Computed values

crystal, symmetry, case, theory, electronic density of states near the Fermi level (within about 0.2 eV) [states/eV per atom]
barium silicide BaSi2, No. 191, "(11-20) facet, 8.2-Å-thick slab", DFT-PBE, 0.383